Simulation summary

## Fe2Ge (space group I4/mmm)
HSE06 results
calculated band-gap energy: 0.00 eV

## ZrRh8Sb2 (space group Immm, No. 71), point defect H(i)[0], 33-atom cell, from the pure elements
PBEsol results
E_form: -0.66 eV

## NiAs-type TiS, point defect Mg(Ti), 1 in 18
PBEsol results
DOS near E_F (about ±0.4 eV): 0.588 states/eV per atom

## Zr2Ni4ZnAl (space group P-3m1, No. 164), (10-10) slab, 10.5 Å film
MS-B86bl results
remark: doubtful: it includes the strain energy of another functional's geometry
E_surf: 2.39 J m-2

## antifluorite Mg2C
HSE06 results
directional harmonic mean hole mass ⟨1/m_h*⟩⁻¹: 0.371 m0
G_VRH: 88.64 GPa
Young's modulus E in the Hill approximation: 205.2 GPa
second-order elastic constant C11: 301.0 GPa
second-order elastic constant C12: -0.66 GPa
second-order elastic constant C44: 61.17 GPa

## RuIr (space group Pmma, No. 51)
r2SCAN results
volume: 13.8 Å3/atom

## Cu3AsS4 (space group P-43m, No. 215), point defect V(Cu)[0], 32-atom cell, from the pure elements
PET-OMat-S (machine-learned potential) results
E_form: 0.73 eV

## Ag8Al (space group I4/mmm, No. 139), (100) slab, 8.5 Å film
HSE06 results
calculated band-gap energy: 0.00 eV

## Bi2Sb2S3Te3, Zr substituting for Bi in a sheet, 1 in 4
HSE06 results
remark: doubtful: it includes the strain energy of another functional's geometry
substitution energy E_sub: -2.71 eV

## CoAlSi (space group F-43m), Ga substituting for Co, 1 in 8
PBEsol results
substitution energy E_sub: 1.05 eV

## Sb4Se3 (space group C2/m), Cl substituting for Se (site 3 of 3), 1 in 18
PET-OMAD-S (machine-learned potential) results
remark: doubtful: it includes the strain energy of another functional's geometry
substitution energy E_sub: -0.16 eV

## Sr2TeBr2 (space group R-3m, No. 166), 2D slab, 3 layers
TASK results
ionization potential: 6.19 eV

## SrS3 (space group Aea2), (010) surface, 16.1 Å film
v2-sregTM results
ionization potential: 5.06 eV

## Mg3TiRh4 (space group R-3m), (11-20) surface, 4.3 Å film
PBEsol results
E_surf: 1.78 J m-2

## ZrNb2Mo (space group P4/mmm, No. 123)
r²SCAN+SOC results
volume: 18.5 Å3/atom

## ε-InSe (space group P-6m2, No. 187), point defect Re(In) (site 2 of 2), 1 in 16
HSE06+D3(BJ) results
remark: doubtful
substitution energy E_sub: 4.33 eV

## VSnS2Se2 (space group Cm, No. 8), point defect Sb(Se) (next to 1 Sn and 2 V), 1 in 12
rVV10 results
DOS near E_F (about ±0.4 eV): 0.517 states/eV per atom
spin polarisation near the Fermi level: 21.12 %
total spin moment m_s of the cell: 3.845 μB
maximum local spin moment: 1.292 μB

## Lu2Ge2O7 (space group C2/m), neutral Ge vacancy, 33-atom cell
r2SCAN results
total spin moment m_s of the cell: 4 μB
maximum local spin moment: 0.903 μB

## Cd2Zn2SeTe3 (space group P3m1, No. 156), point defect Bi(Te) (site 2 of 3), 1 in 12
PBEsol results
substitution energy E_sub: 1.64 eV

## In3Al2AsSb4 (space group C2, No. 5), (100) slab, 14.9 Å film
PET-OMAD-S+D3(BJ) (machine-learned potential) results
E_surf: 0.88 J m-2

## Sr2Ni4GeSi (space group P-3m1, No. 164)
PET-OMat-S (machine-learned potential) results
volume: 18.9 Å3/atom

## TiV3C2P2 (space group P3m1, No. 156), (11-20) slab, 4.6 Å film
HSE06 results
DOS near E_F (about ±0.2 eV): 0.355 states/eV per atom

## TlPbBr3 (space group Cmcm), S substituting for Br (2-fold site), 1 in 18
PBEsol results
total spin moment m_s of the cell: 1 μB
maximum local spin moment: 0.263 μB

## MgCd6SeTe6 (space group R3m, No. 160)
PBE0 results
calculated width of the largest electronic gap close to E_F: 2.240 eV
calculated gap between the highest occupied and lowest unoccupied levels: 2.240 eV

## alpha-cristobalite SiO2, point defect Si(i)[0], 24-atom cell
PBEsol results
spectral reflectance at 589 nm: 6.443 %
index of refraction at 589 nm: 1.680
extinction coefficient k at 589 nm: 0.000
index of refraction at 193 nm: 1.730
extinction coefficient k at 193 nm: 0.263

## Sn2InSbSe5 (space group P21), Tl substituting for Sn (2-fold site), 1 in 8
HSE06 results
calculated width of the largest electronic gap close to E_F: 1.121 eV
calculated gap between the highest occupied and lowest unoccupied levels: 0.000 eV

## Sn2HfF8, 2D slab
r2SCAN results
ionization potential: 6.75 eV

## Zr2ZnSi (space group Amm2), (010) surface, 7.6 Å film
PET-OMat-S (machine-learned potential) results
E_surf: 1.96 J m-2

## Ni2CuAgInSn (space group Amm2)
MACE-MPA-0 (machine-learned potential) results
Ni2CuAgIn2–Ni2CuAgSn2 mixing energy (Amm2 endmembers as reference): -15.09 meV per atom

## CaPdAs2 (space group P21/m), neutral Ca vacancy, 32-atom cell, from the pure elements
HSE06 results
remark: doubtful: it includes the strain energy of another functional's geometry
E_form: 3.69 eV

## Ti3V (space group Cmcm, No. 63), (001) slab, 8.5 Å film
r2SCAN results
average nearest-neighbor distance: 2.542 angstrom
film thickness measured between the outermost atomic centers: 6.262 angstrom
min. internuclear distance: 2.512 angstrom

## InGa3PAs3 (space group R3m, No. 160), (11-20) slab, 8.1 Å film
r2SCAN results
calculated band-gap energy: 1.40 eV